{"compound": "La-Mg-Ni-Ir compound La₂Mg₄NiIr", "space_group": "Amm2", "method": "r2SCAN", "44 component of the elastic stiffness tensor in Voigt notation [GPa]": 16.6, "55 component of the elastic stiffness tensor in Voigt notation [GPa]": 35.1, "66 component of the elastic stiffness tensor in Voigt notation [GPa]": 53.7}
{"compound": "Sc2ZnAl9", "space_group": "P4/mmm", "method": "r2SCAN", "real part of the dielectric function at 633 nm": -17, "imaginary part of the dielectric function at 633 nm": 39}